Computed values

O on an interstitial site of the Si-terminated NiSi$_{2}$(111) / N-terminated TiN(111) coincidence interface, one solute atom per 0.88 nm², matched at 7:12 surface cells, rotated by 10.9°, TiN strained by -2.8% and -2.8%
functional: RPBE
remark: not checked against measurements; an idealized interface, with no sites tried inside the TiN
ground-state-site segregation energy from an interstitial site in bulk NiSi$_{2}$ (negative if energetically favourable): -1.65 eV